Crystal & Symmetry & Case & Functional & Remark & Result & measured \\
\hline
thortveitite-type indium digermanate & - & -3.6% biaxial (100) strain at constant perpendicular cell length & hybrid DFT (HSE06) & - & theoretical band-gap energy 4.35 eV & unstrained In2Ge2O7 (C2/m): band gap = 4.43 eV \\
ordered In0.75Al0.25P0.5Sb0.5 & Cm & - & PET-MAD-S 1.6+D3(BJ) (machine-learned potential) & - & formation enthalpy -0.27 eV per atom & - \\
PuIn2 & P6/mmm & - & DFT (r2SCAN) & not the ground state; doubtful: it relaxed to a cell whose proportions differ from the given one's by over 8% & net spin moment 2.03 μ_B/atom & - \\
V11Mo & Immm & - & DFT (PBEsol) & - & incompressibility 204 GPa & - \\
Ti4AlN3 MAX phase & - & (0001) biaxial strain, ε = -2.4% & DFT (PBEsol) & - & strain energy Es 19.69 meV atom⁻¹; average in-plane normal stress (+ tensile, − compressive) -12.54 GPa & - \\
cubic perovskite potassium metaniobate & - & - & hybrid DFT (HSE06) & - & theoretical smallest valence-to-conduction band gap at the same k-point 3.563 eV & - \\
AgCd2InSe4 & I-42m & - & AM05 & - & G_Hill 14.55 GPa; E_VRH 40.02 GPa; C11 64.34 GPa; C12 48.83 GPa; C13 48.05 GPa & - \\
Na2GeMoN4 & I-4 & - & r2SCAN-L & - & volume 14.1 Å³ per atom & - \\
CoIrNi4Zn2C2 & I4/mmm & - & PET-OMat-S (machine-learned potential) & - & G_Hill 77.08 GPa; E_VRH 205.7 GPa; C11 282.3 GPa; C12 187.7 GPa; C13 119.7 GPa; C33 454.4 GPa & - \\
WTi2S6 & P-31m & - & DFT (PBEsol) & - & theoretical band-gap energy 0.00 eV & - \\
Hf3V4N7 & C2/m & - & r2SCAN+SOC & - & N(E) within ~0.4 eV of EF 0.289 states/eV per atom & - \\
ordered Mg0.2Cd0.8S0.6Te0.1Se0.3 & Pm & under an applied pressure of 6 GPa & HSEsol & - & theoretical band-gap energy 1.78 eV & - \\